Computed values

Task: estimate the rev-vdW-DF2 result for the reaction CH3C* → CH3* + C* on Si-terminated CoSi2(111) (remark: this method missed its lab check; the surface itself rearranges).
Answer: activation barrier from the adsorbed reactant 1.99 eV

Task: estimate the HISS result for Fe on In's site in bixbyite In2O3 [Ia-3] (on the In site with 6 O neighbours at a mean 2.19 Å, net spin 4 μB at charge +1 and 5 μB at charge 0) (remark: this method missed its lab check).
Answer: transition level above valence band (+1/0) 0.80 eV and transition level below conduction band (+1/0) 2.74 eV

Q: What does r2SCAN give for Ge at the Σ17 (530)[001] symmetrical tilt grain boundary in body-centred cubic Mo (solute concentration at the boundary of 1 atom/0.87 nm²) (remark: only its sign was checked against measurements)?
A: The Rice-Wang change in the work of separation per solute atom (negative if embrittling) (solute left where the cleavage finds it) is -1.46 eV and the change in the work of separation per area (solute left where the cleavage finds it) is -0.27 J/m².

Task: estimate the HSE06 + Boltzmann transport with a constant mean free path result for rock-salt InTe (geometry optimized at the r²SCAN level) (remark: the same calculation in r2SCAN missed its lab check; without dispersion, so weakly bound layers or chains may lie too far apart).
Answer: ordinary weak-field Hall coefficient at 295 K (negative if electron-like) -3.66 ×10⁻¹⁰ m³/C

Task: estimate the r²SCAN+rVV10 result for hexafluorobutadiene adsorbed on bare Cu2O(111) (molecular adsorption, coverage 0.81 nm⁻²) (remark: not checked against measurements; the surface is metastable, as it has a lower form; a bond of the surface opens).
Answer: adsorption energy (negative if bound) -2.43 eV

Q: What does r²SCAN+rVV10 give for a loss peak (mostly the O-H stretch of OH bonded to Hf) in the infrared difference spectrum (after less before, reacting groups only, field normal to the surface, 20 cm-1 line width) of the step O-H* + Hf(OMe)4 → O-Hf(OMe)3* + MeOH on hydroxylated monoclinic HfO2(-111), with 2.3 terminal OH and 2.3 bridging OH per nm² (1.3 nm² cell) (remark: such values missed their lab check in r2SCAN+rVV10; the product may have lower forms)?
A: The harmonic wavenumber is 3809 cm-1.

Task: estimate the r²SCAN-D4//PBE0-D3(BJ) result for the gas-phase reaction Cu(tfac) → Cu + tfac (tfac: trifluoroacetylacetonato) (remark: not checked against measurements).
Answer: bond dissociation enthalpy at 298 K 354.5 kJ/mol

Q: What does r²SCAN ΔSCF on r²SCAN+rVV10 geometries give for an Al atom (bonded to 3 C) of gaseous trimethylaluminium (AlMe3) (gas phase, single molecule) (remark: its lab check passed, but lacked some of these elements)?
A: The core-level Al 2p3/2 binding-energy shift (relative to Al bonded to 3 Cl in gaseous AlCl3) is -3.30 eV, the initial-state part of the Al 2p3/2 shift (relative to Al bonded to 3 Cl in gaseous AlCl3) is -3.39 eV and the final-state (screening) part of the Al 2p3/2 shift (relative to Al bonded to 3 Cl in gaseous AlCl3) is 0.09 eV.

Task: estimate the r²SCAN+rVV10 result for the band of the scissor of BH2 bonded to Ge (one mode per cell) at the reacting site after the step BH3(g) → BH2* + H* (at neighbouring atoms of two dimers in one row (bare Si and bare Ge)) on bare Si(001)-2×1 (2.4 nm² supercell) (remark: not checked against measurements; this method's intensities are noisy on Si and Ge, and weak ones by twofold or more; the product may have lower forms).
Answer: infrared intensity (per cell, field normal to the surface) 17 km/mol

Q: What does ωB97M-V/SMD//B3LYP-D4 give for the wet-chemical oxidation of the Si-C bond in a SiOCH low-k dielectric (SiF₃-CH₃ cluster) by aqueous H₂O₂ (3 extra explicit H2O, [etchant] = 1 M, multistep oxidation pathway) (remark: this method missed its lab check; probably too high, as this functional overestimates saddles with a long O-O bond)?
A: The gas-phase electronic part of the Gibbs energy barrier at 25 °C is 92.6 kJ/mol, the continuum solvation part of the Gibbs energy barrier at 25 °C is -3.6 kJ/mol, the zero-point part of the Gibbs energy barrier at 25 °C is 1.6 kJ/mol, the thermal enthalpy part of the Gibbs energy barrier at 25 °C is -0.7 kJ/mol and the entropic (-TΔS) part of the Gibbs energy barrier at 25 °C is 51.2 kJ/mol.

Task: estimate the r2SCAN result for Ru impurity in tungsten carbide WC [No. 187] (rich limits from the elemental reference phases or the onset of spontaneous vacancy formation, neglecting secondary compound phases) (remark: not checked against measurements).
Answer: equilibrium activation energy of diffusion as an interstitial, from its most stable site (W-rich) 10.68 eV and equilibrium activation energy of diffusion as an interstitial, from its most stable site (C-rich) 11.14 eV

Q: What does ωB97M-V//ωB97X-D3(BJ) give for gaseous GaBr3(NHMe2) (name: tribromo(dimethylamine)gallium)?
A: The change in the cation's energy on relaxing from the neutral's geometry is -0.79 eV.

Q: What does PBEsol give for the indium phosphide InP [No. 216] ((111)[112̄] shear at a constant hydrostatic pressure of 8 GPa, other stress components relaxed, stress and strain relative to the hydrostatic state) (remark: not checked against measurements)?
A: The ideal shear strength (first peak of the true stress) is 2.57 GPa and the engineering shear strain at the peak stress is 24.5 %.

Task: estimate the r²SCAN molecular dynamics result for the recoil ejection of GeH from the surface of Si₀.₅Ge₀.₅(100)-(2×1):H surface with one H bonded to each dimer atom (kick 25° from the outward normal at a random open azimuth to the group GeH as a whole, which has 2 Ge-Ge and 1 Ge-Si bonds to the surface and whose Ge lies 1.45 Å below the highest atom, 1.22 nm² cell at 0 K, one trajectory after a recoil of 8.49 eV).
Answer: magnetic moment within the GeH's atomic spheres (at 156.62 fs) 0.35 μB and magnetic moment within the GeH's atomic spheres (at 196.4 fs) 0.37 μB

Task: estimate the r²SCAN+rVV10 result for initially bare monoclinic ZrO2(-111), after replacing 10.5 O per nm² by 2 F each (1.33 nm² cell) (remark: a rebuilt layer, which a real surface needn't reach).
Answer: number of broken back bonds in the cell 3

Q: What does r²SCAN+rVV10 give for the reaction Al (second layer) + Ge (top layer) → Al (top layer) + Ge (second layer) (direct exchange between the top two layers; the two bonded atoms swap places directly, with no adatom or vacancy to help) on clean Ge(001)-(2×1) surface (surface cell area 2.56 nm²) (remark: not checked against measurements)?
A: The reaction energy is -0.38 eV.

Task: estimate the HSE06 on r²SCAN geometries result for Si (Fd-3m) doped with 1.85 at.% substitutional Al (9.2×10²⁰ cm⁻³) (periodically doped with neutral impurities, r2SCAN cell parameters from before doping, excluding SOC) (remark: this method missed its lab check).
Answer: optical effective mass of the holes 0.384 m_e and unscreened plasma energy 1.81 eV

Task: estimate the B2GP-PLYP-D3(BJ)//ωB97X-D3(BJ) result for the gas-phase dissociative electron attachment e⁻ + 2-C4F8 → CF3CFCFCF2⁻ + F (parent molecule: (E)-octafluoro-2-butene) (remark: not checked against measurements).
Answer: thermochemical threshold energy at 0 K 2.72 eV

Q: What does r²SCAN+rVV10//rev-vdW-DF2 give for the splitting of adsorbed Ta(NH₃)I into adsorbed Ta(NH₃) and one iodine adatom on the nitrogen-terminated (101̄1) plane of epsilon-phase TaN (remark: this method puts whole depositions too far uphill)?
A: The reaction energy (each species adsorbed separately) is 0.01 eV.

Task: estimate the PBEsol on rescaled r²SCAN geometries result for Hᵢ migration in Ag [No. 225] (remark: the same calculation in r2SCAN missed its lab check on activation energies).
Answer: migration barrier for diffusion in three dimensions (without zero-point energy) 0.26 eV and migration barrier for diffusion in three dimensions (with zero-point energy from r2SCAN) 0.32 eV

Q: What does rev-vdW-DF2//r²SCAN+rVV10 give for initially bare TiN(100), after replacing 2.8 N per nm² by 3 F each (0.71 nm² cell) (remark: a rebuilt layer, which a real surface needn't reach)?
A: The work function is 4.04 eV and the change in work function from the unmodified surface is 0.85 eV.

Task: estimate the optB88-vdW//r²SCAN+rVV10 result for the reaction O-H* + Ru(EtCp)2 → O-Ru(EtCp)* + EtCpH (Ru(EtCp)2 = bis(ethylcyclopentadienyl)ruthenium) at a full inhibitor layer of ethanol (bound by EtOH + OH* → C2H5O* + H2O; 4.1 per nm²), less one molecule per cell, on non-crystalline TiO₂ with 4.1 surface OH groups per square nanometer (1.46 nm² surface unit cell) (remark: not checked against measurements; one patch of a glass that a learned potential made; the separated products may be too high).
Answer: reaction energy (from the separated reactants to the separated products) 1.88 eV

Task: estimate the ωB97X-D3(BJ) result for gaseous Mo(CH2SiH2CH2SiH2Cl)Cl4.
Answer: dipole moment 1.30 D

Q: What does rev-vdW-DF2//r²SCAN+rVV10 give for the reaction Mo(CO)6 → Mo(CO)5* + CO at a full inhibitor layer of butylphosphonic acid (bound by BuPO3H2 + OH* → PC4H10O3* + H2O; 3.4 per nm²) on non-crystalline SiO₂ with 4.1 surface OH groups per square nanometer (1.45 nm² surface unit cell) (remark: not checked against measurements; from a constrained structure, not a true saddle; one patch of a glass that a learned potential made; the slab has a lower form)?
A: The transition-state energy (relative to the separated reactants) is 1.99 eV, the activation barrier (from the adsorbed state) is 2.64 eV and the shift of the transition-state energy by the inhibitor (inhibited less uninhibited surface, each at its best site) is 1.47 eV.

Q: What does ωB97M-V/SMD//B3LYP-D4 give for HF-induced splitting of SiF₃-OSiF₃ (SiO₂ model cluster) at its Si–O bond with H₃O⁺ as co-reactant under aqueous conditions (1 M pre-complexed etchant, +3 explicit H2O, associative route) (remark: this method missed its lab check)?
A: The electronic energy of the third intermediate relative to the separated reactants (adduct) is -60.5 kJ/mol, the electronic energy of the fourth transition state relative to the separated reactants (Si-O breaks) is -46.5 kJ/mol and the electronic energy of the product complex relative to the separated reactants is -46.4 kJ/mol.

Q: What does r2SCAN give for the C_O-Hᵢ complex in beta-Ga₂O₃ (net charge +1, at the O lattice position having 3 Ga atoms 1.84 to 1.94 Å away)?
A: The Bader charge of Ga (one atom 1.4 Å from the defect's centre) is 1.68 e, the Bader charge of O (one atom 1.7 Å from the defect's centre) is -1.33 e, the Bader charge of O (one atom 2.0 Å from the defect's centre) is -1.15 e, the Bader charge of O (one atom 2.2 Å from the defect's centre) is -1.30 e, the Bader charge of Ga (one atom 2.2 Å from the defect's centre) is 1.89 e and the Bader charge of O (one atom 2.3 Å from the defect's centre) is -1.30 e.

Q: What does ωB97M(2)//PBE0-D3(BJ) give for the gas-phase reaction [AlCl2(OH)]2 → 2 AlCl2(OH) (remark: not checked against measurements)?
A: The dissociation enthalpy at 298 K is 260.4 kJ/mol.

Task: estimate the PBEsol on rescaled r²SCAN geometries result for an isolated [110] nanowire with a diameter of 0.61 nm, made of intermetallic Al₃Ti [No. 139] (D022 structure, 10 atoms per repeat, as Al7Ti3).
Answer: density of states at the Fermi level 0.915 states/(eV atom)

Task: estimate the PBEsol ΔSCF on r²SCAN+rVV10 geometries result for a surface Co atom (bonded to 9 Co, and to F of the adsorbate; level with the adsorbate-free surface's top heavy atom; one of 6 alike) beside reacted NF3 (split into N (on Co) and 3 × F (on Co)) on bare Co(0001) (coverage 1.19 per nm²) (remark: its lab check passed, but had no case like this; its calibration, in a metal, may not carry over; other products may be lower; about the mean of a spin-split line).
Answer: core-level Co 2p3/2 binding energy (from the Fermi level, calibrated to one measured line) 778.18 eV

Task: estimate the LAK on r²SCAN geometries result for an O atom (bonded to 1 In, 2 Ga and 1 Zn; 3.19 Å from the defect) at an O vacancy holding one H (charge -1; as H on metal; the missing O was bonded to 1 In, 2 Ga and 1 Zn; nearest metals Ga at 1.8 Å, In at 2.0 Å, In at 2.2 Å, Zn at 2.5 Å and In at 3.2 Å) in a-InGaZnO (In:Ga:Zn = 1:2:1) (remark: such values missed their lab check; a learned potential made the glass; the structure isn't a minimum in HSE06; metals trap two of the electrons, and in HSE06 such forms are almost never as stable as charge +1).
Answer: quadrupole coupling C_Q of ¹⁷O 1.91 MHz

Q: What does r²SCAN+rVV10 give for a surface O atom (bonded to 2 Al, and to B of the adsorbate; accepting an H bond from O; 0.1 Å above the adsorbate-free surface's top heavy atom) beside the adsorbed product of the step O-H* + B2H6 → O-B2H5* + H2 on hydroxylated α-Al2O3(0001), with 15.3 bridging OH per nm² (coverage 0.73 per nm²) (remark: the product may have lower forms)?
A: The shortest bond length O-Al is 1.84 Å, the longest bond length O-Al is 2.02 Å, the bond length O-B (to the adsorbate) is 1.35 Å and the hydrogen-bond length from H to its acceptor (accepted from O) is 2.25 Å.

Task: estimate the r²SCAN+rVV10 result for a stack of α-In2Se3 (fourfold side down), α-In2Se3 (fourfold side down) and α-In2Se3 (fourfold side up) (bottom to top) in AbBcA BcCaB CbAaC stacking (sites lettered from the bottom, anions in capitals) (remark: not checked against measurements; rough, as the gap is nearly or fully closed).
Answer: interlayer binding energy (per interface) 16.03 meV/Å², electrostatic potential step (vacuum above minus below) -1065.5 mV and out-of-plane 2D polarization (positive upward) -9.434 pC/m